DFT results

When Pt2 Si2 Th1 [Fmmm] is calculated with PBEsol, the density of states within about 0.4 eV of the Fermi level is 0.544 states/eV per atom, the shear modulus (Hill average) is 55.95 GPa, the Young's modulus (Hill average) is 151.8 GPa, the Poisson's ratio (Hill average) is 0.357, the longitudinal speed of sound in a polycrystal is 4.427 km/s and the transverse speed of sound in a polycrystal is 2.090 km/s. We ran PBEsol on Ta substituting for Hf (site 1 of 2) in Hf3FePt12 [P4/mmm] (1 in 6) and found that its density of states within about 0.4 eV of the Fermi level is 0.484 states/eV per atom, its spin polarisation near the Fermi level is -39.39 %, its net spin moment of the cell is 9.662 μB and its largest spin moment on one atom is 3.471 μB.